Simulation summary

| Crystal | Space group | Case | Method | Result |
|---|---|---|---|---|
| ZnCdHg2Te4 | Cm | - | Stillinger-Weber (force field) | arithmetic mean of the Voigt and Reuss shear moduli 17.18 GPa; E<sub>VRH</sub> 45.73 GPa; largest normal-mode wavenumber at the simulation cell's Brillouin-zone center 256.9 cm-1; energy relative to the composition-weighted average of CdHgTe<sub>2</sub> and ZnHgTe<sub>2</sub> in their P3m1 forms 1.035 meV/atom; VRH Poisson's ratio 0.331; polycrystalline longitudinal sound velocity 3.119 km/s |
| Pt<sub>5</sub>S<sub>5</sub>Se<sub>3</sub>Te<sub>2</sub> | P3m1, No. 156 | neutral tellurium vacancy (site 2 of 2), 45-atom cell | rev-vdW-DF2 | DOS within ~0.4 eV of E<sub>F</sub> 0.281 states/eV per atom |